Computed values

4H-SiC, Mg_Si–O_i center, ground-state structure at each charge state q | r2SCAN (remark: not checked against measurements) | algebraically smallest eigenvalue of P_ij, the elastic dipole tensor, in the -2 charge state with E_F at the valence-band edge (positive if the crystal expands): 14.7 eV | middle eigenvalue of the elastic dipole tensor, charge state -2, E_F at the valence band maximum (positive for lattice expansion): 23.7 eV | most positive principal value of the elastic dipole tensor for charge state -2, Fermi level pinned at the VBM (positive for an expansive defect): 35.7 eV
m-HfO2, Sn_Hf–W_Hf center, ground-state structure at each charge state q | DD-r2SCAN (remark: the supercell may bias an open shell's anisotropy; not checked against measurements) | algebraically smallest eigenvalue of P_ij, the elastic dipole tensor, in the +1 charge state with E_F at the valence-band edge (positive if the crystal expands): -13.3 eV | middle eigenvalue of the elastic dipole tensor, charge state +1, E_F at the valence band maximum (positive for lattice expansion): -5.9 eV | most positive principal value of the elastic dipole tensor for charge state +1, Fermi level pinned at the VBM (positive for an expansive defect): -0.5 eV